DFT (PBEsol) run on Ag2ZnSnO4 (P-3m1, No. 164) (remark: doubtful: the average over energy may be far from the value at the Fermi level itself, and can even change the other way) finished: D(E) averaged from about 0.4 eV below to about 0.4 eV above E_F = 0.395 states/eV per atom
DFT (r2SCAN) run on alpha-quartz silicon(IV) oxide (P3221, No. 154), substitutional nitrogen impurity at the oxygen site, 16.7% N substitution finished: total spin moment m_s of the cell = 1 μB, maximum atom-resolved spin moment = 0.583 μB
rev-vdW-DF2 run on NbSnS2Se2 (Cm, No. 8), isolated sheet, 2-layer finished: calculated VBM–CBM gap = 0.00 eV
DFT (PBE) run on TiSiC2(10-10) (P63mc, No. 186), 8.3 Å slab finished: ionization energy = 3.26 eV
DFT (PBE) run on TiS (P63/mmc), (10-10) surface, 5.6 Å film finished: D(E) averaged from about 0.2 eV below to about 0.2 eV above E_F = 0.622 states/eV per atom
DFT (PBEsol) run on Zr2TiN3(10-10) (P-3m1, No. 164), 8.2 Å slab finished: average nearest-neighbor distance = 2.082 Å, film thickness (nucleus to nucleus) = 6.987 Å, minimum nearest-neighbour distance = 1.918 Å
MEAM (force field) run on α-titanium(11-20), 5.9 Å slab finished: γ_surf = 2.55 J/m2 [lab value: Ti (P63/mmc): mean surface energy 1.7 J/m²]
DFT (r2SCAN) run on FeNiSi (Cmcm, No. 63) (remark: not the ground state; doubtful: it includes the strain energy of another functional's geometry) finished: formation energy per atom = -0.22 eV/atom
PBE+D3(BJ) run on Ga4TeSe3 (P3m1, No. 156), substitutional chlorine impurity at the selenium site (site 2 of 3), on 1 of 12 sublattice sites (remark: doubtful) finished: total spin moment m_s of the cell = 0.111 μB, maximum atom-resolved spin moment = 0.009 μB
rVV10 run on SnS2 (I-42d), (110) surface, 13.0 Å film (remark: doubtful: it includes the strain energy of another functional's geometry) finished: γ_surf = 0.65 J/m2
DFT (LDA) run on Ge3C(11-20) (P3m1, No. 156), 7.2 Å slab finished: CBM depth below vacuum = 4.38 eV
rev-vdW-DF2 run on NbMoSe4 (P-6m2, No. 187), substitutional chlorine impurity at the selenium site (next to 3 Nb), on 1 of 16 sublattice sites finished: energy of substitution = -1.15 eV
AM05 run on ZrTiC2 (R-3m, No. 166), substitutional phosphorus impurity at the carbon site, 25% P substitution finished: D(E) averaged from about 0.4 eV below to about 0.4 eV above E_F = 0.220 states/eV per atom
DFT (PBEsol) run on cristobalite-type boron orthophosphate finished: formation energy per atom = -2.42 eV/atom
DFT (r2SCAN) run on W2Mo2Se6TeS, isolated sheet (remark: doubtful) finished: CBM depth below vacuum = 3.91 eV
DFT (PBEsol) run on TiGe2O6(001) (C2, No. 5), 5.8 Å slab finished: average nearest-neighbor distance = 1.744 Å, film thickness (nucleus to nucleus) = 2.929 Å, minimum nearest-neighbour distance = 1.716 Å